Calculations on MgIn3Ga2O8 (Imm2) with r2SCAN+D4 yield a theoretical Eg of 0.00 eV.
Calculations on InLa2 intermetallic (I4/mmm) with HSE06 yield a theoretical Eg of 0.00 eV.
With HISS, we obtain for Ga4SeTe5 (R-3m) (on the lattice of Sb4SeTe5) a theoretical Eg of 0.00 eV.
In the lab, WSe2 (2H, P63/mmc) at ambient pressure shows a band gap of 1.2 eV (bulk, indirect). With r2SCAN+D3(BJ), we obtain for 2H-tungsten(IV) selenide (P63/mmc) (at 4.5 GPa) a theoretical Eg of 0.87 eV.
With HISS, we obtain for the lead tin sulfide Pb3SnS4 (C2/m) a theoretical Eg of 0.63 eV.
Calculations on the lutetium titanium silicide LuTiSi (P4/nmm) with r2SCAN+SOC yield a theoretical Eg of 0.00 eV.
Calculations on MgSiAsP (I212121) with DD-r2SCANH yield a theoretical Eg of 2.04 eV.
Calculations on Al3Ga2P3Sb2 (R3m) (using the Ga2Al3P3As2 cell parameters) with HSE06 yield a theoretical Eg of 0.41 eV.
With PBEsol, we obtain for the palladium silicide Pd2Si3 (P63/mmc) a theoretical Eg of 0.00 eV.
With HSE06, we obtain for In2AlGa3Sb6 (P1) a theoretical Eg of 0.73 eV.
Calculations on Ti2MoCu6 intermetallic (P6/mmm) with r2SCAN yield a theoretical Eg of 0.00 eV.
With optB86b-vdW, we obtain for Ta2Pt intermetallic (I4/mcm) a theoretical Eg of 0.00 eV.
With HISS, we obtain for Ti5VC3N3 (P3m1) a theoretical Eg of 0.00 eV.
With PBEsol, we obtain for Sn2Pb3Se2Te3 (Imm2) a theoretical Eg of 0.00 eV.
Calculations on RbIBr2 (rubidium dibromoiodate) (P63/mmc) (using the KIBr2 cell parameters) with PBEsol yield a theoretical Eg of 1.86 eV.
With rVV10, we obtain for the sodium gallium sulfide NaGaS2 (I-42d) (using the AgGaS2 cell parameters) a theoretical Eg of 2.98 eV.
Calculations on Mg4BaGe2Si (P4/mmm) with HSE03 yield a theoretical Eg of 0.00 eV.
Calculations on WRh3 intermetallic (P63/mmc) with LAK yield a theoretical Eg of 0.00 eV.
With PBEsol, we obtain for HfMo2O8 (hafnium molybdate) (P-3m1) a theoretical Eg of 3.33 eV.
With HSE06, we obtain for K2SnF6 (dipotassium hexafluorostannate) (P-31m) a theoretical Eg of 7.91 eV.
With M06-2X, we obtain for Cd6S2SeTe3 (P3m1) a theoretical Eg of 3.10 eV.
Calculations on ordered ScTe0.5S0.5 (P63/mmc) with OFR2 yield a theoretical Eg of 0.00 eV.
With optB86b-vdW, we obtain for the tantalum niobium cobalt boride TaNbCo4B4 (Cmmm) a theoretical Eg of 0.00 eV.
With HSE06, we obtain for Ga3AlBAs5 (R3m) (on the lattice of Ga3AlBP5) a theoretical Eg of 1.02 eV.
Calculations on the yttrium lead bismuth oxide YPb2BiO6 (C2/m) (using the YPb2SbO6 cell parameters) with LDA yield a theoretical Eg of 1.33 eV.
With B3LYP, we obtain for the magnesium zinc oxide MgZn5O6 (P-3m1) a theoretical Eg of 3.52 eV.
With HSE06, we obtain for the potassium niobium sulfide K3NbS4 (I-43m) a theoretical Eg of 3.15 eV.
Calculations on Ga3InPSb3 (Pmm2) with OFR2 (remark: doubtful: the gap is so narrow that the bands may be crossed or inverted) yield a theoretical Eg of 0.09 eV.
Calculations on Mo3SnS7Te (P3m1) with HISS+SOC yield a theoretical Eg of 0.00 eV.
With v2-sregTM, we obtain for the magnesium zinc tin oxide Mg3ZnSn2O8 (R-3m) a theoretical Eg of 1.55 eV.
Calculations on the strontium manganese fluoride SrMnF6 (R-3m) with RS-DDH yield a theoretical Eg of 6.98 eV.
Calculations on the lanthanum nickel palladium arsenide LaNiPdAs2 (I-4m2) ((110)-plane biaxial strain: +1.5%, cell clamped out of plane) with rMS-RPBEl yield a theoretical Eg of 0.00 eV.